Sr2Ni4AlGe3 (P-4m2), neutral Al-on-Ni antisite (site 2 of 3), 30-atom cell
functional: DFT-LDA
average DOS within approximately ±0.4 eV of the Fermi level: 0.631 states/eV per atom

In$_{2}$Ge$_{2}$O$_{7}$ (Fd$\bar{3}$m, No. 227), In-site Sr, 1 in every 8 substituted
functional: mBEEF
remark: doubtful: it includes the strain energy of another functional's geometry
substitution energy E$_{sub}$: -1.2 eV

ZrNiSi (Imm2, No. 44)
functional: GGA-PBEsol
lowest zone-center optical phonon frequency (negative if imaginary): 106.6 cm⁻¹

MgSc$_{2}$SnSi (Pmc2$_{1}$, No. 26)
functional: SCAN+rVV10
optical reflectivity at a wavelength of 589 nm: 51.98 %
589 nm refractive index: 3.165
absorption index k at 589 nm: 3.002
193 nm refractive index: 1.256
absorption index k at 193 nm: 2.478

ZrNbRu$_{2}$ (P4/mmm, No. 123), neutral Nb antisite on the Ru site, 32-atom simulation cell
functional: r2SCAN meta-GGA
average outward relaxation of the first-neighbor shell around the defect: 0.015 Å
maximum atomic displacement in the host lattice: 0.051 Å

antiperovskite MgCo$_{3}$C, Mg-site Cu, 7.14% Cu-doped
functional: r2SCAN meta-GGA
remark: doubtful: the cells may be in different spin or electronic states, so their differences needn't come from the stated change
average DOS within approximately ±0.4 eV of the Fermi level: 0.755 states/eV per atom
DOS spin polarization near E$_{F}$: -27.29 %
net spin magnetic moment per cell: 45.32 μ_B
maximum local spin moment: 1.396 μ_B

BaAg$_{2}$Te$_{2}$(010) surface (Pnma, No. 62), 6.9-Å-thick slab
functional: HSE06 hybrid DFT
E$_{vac}$ − E$_{CBM}$: 2.9 eV

V$_{3}$Ni$_{4}$Si$_{4}$ (Immm, No. 71), neutral vanadium vacancy (6-fold site), 33-atom supercell, referenced to the pure elements
functional: DFT-LDA
remark: doubtful: it includes the strain energy of another functional's geometry
defect formation energy: 1.5 eV

Cd$_{2}$OSe(100) surface (Pnma, No. 62), 6.0-Å-thick slab
functional: r²SCAN+D4
VBM depth below vacuum: 5.1 eV

Na$_{2}$PdO$_{3}$ (C2/m, No. 12), neutral Li at an interstitial site, 36-atom supercell, referenced to the pure elements
functional: BLYP
remark: doubtful: it includes the strain energy of another functional's geometry
defect formation energy: -0.2 eV

Zr$_{3}$Au$_{2}$Zn$_{4}$(001) surface (C2/m, No. 12), 21.0-Å-thick slab
functional: r2SCAN meta-GGA
electron work function: 4.2 eV

Ba$_{2}$Y$_{2}$Bi$_{2}$S (I4/mmm, No. 139)
functional: r2SCAN meta-GGA
average DOS within approximately ±0.2 eV of the Fermi level: 0.973 states/eV per atom

AgCu$_{5}$(010) surface (Amm2, No. 38), 6.6-Å-thick slab
functional: EAM (force field)
E$_{surf}$: 1.3 J/m^2

CaY$_{2}$Te$_{3}$ (P$\bar{3}$m1, No. 164)
functional: HSE06 hybrid DFT
remark: doubtful: it includes the strain energy of another functional's geometry
ΔH$_{f}$: -1.6 eV atom⁻¹

YCo$_{2}$Si$_{2}$ (I4/mmm, No. 139), neutral Y vacancy, 25-atom simulation cell
functional: HSE06 hybrid DFT
average DOS within approximately ±0.4 eV of the Fermi level: 0.284 states/eV per atom

UMoB$_{4}$ (Cmmm, No. 65), U-site Hf, 1 in every 4 substituted
functional: DFT-LDA
remark: doubtful
net spin magnetic moment per cell: 0.000 μ_B